## excess Au atom in non-crystalline InGaZnO$_{4}$, charge state +2, averaged over the lowest-energy site in each cell
r²SCAN results
remark: this method missed its lab check; a learned potential made the glass; charge or spin leaves the guest in some cells
separation of the gold atom from its closest neighbor: 2.03 angstrom

## Zr (#194), Au substituting for Zr at an ⟨a⟩-type edge dislocation on the prismatic plane, Burgers vector b = 1/3⟨11-20⟩, dislocation line ∥ [0001], glide plane (1$\bar{1}$00), defect spacing along the line 10.2 Å
PBEsol results
nearest-neighbor distance of Au at the dislocation core: 2.79 angstrom
Löwdin atomic charge of Au at the dislocation core: 0.57 e
distance of the lowest-energy site from the dislocation core centre: 1.6 angstrom
excess Voronoi volume of its most stable site in the clean dislocation core: -4.2 %